First-principles data

hydroxyl-covered β-Ga2O3(010) slab with 5.8 terminal and 5.8 bridging OH per nm² of surface, F atom (bonded to Mo, and to Ga of the surface; one of 3 alike) of intact adsorbed MoF6, coverage 0.73 per nm² by r2SCAN ΔSCF on r2SCAN+rVV10 geometries (remark: its lab check passed, but had no case like this; at best metastable, as a reacted form is lower; a bond of the surface opens) → core-level F 1s binding energy (from the vacuum level of the adsorbate-free surface, calibrated to one measured line) 690.53 eV
O interstitial defect in amorphous InGaZnO4, at a site where it rests at charge 0 as a peroxide ion, with O bonded to In at 2.22 Å, and O bonded to Ga at 1.92 Å, Ga at 2.08 Å, In at 2.39 Å, Fermi level at the conduction band minimum, against ½O2 by HSE06 (relaxed in HSE06) (remark: a learned potential made the glass; not checked against measurements, and a related check on crystals missed; one site in one model; a lower form exists; includes a lasting rearrangement of the glass) → formation energy (charge -2) -1.11 eV